Computed values

PtSeTe (P3m1), substitutional Fe impurity at the Pt site (site 2 of 4), with 25% iron / r2SCAN+rVV10 / density of electronic states g(E) within roughly 0.4 eV on either side of the Fermi level 0.439 states/eV per atom / spin polarization ratio near the Fermi energy -10.13 % / net μ_spin per cell 4.02 Bohr magnetons / maximum site-projected spin moment 3.507 Bohr magnetons
MgLaZnIn2 (I-4m2), neutral missing Mg atom, 25-atom cell, μ_i = μ_i(pure element) / LDA (remark: doubtful: it includes the strain energy of another functional's geometry) / E_form 0.82 eV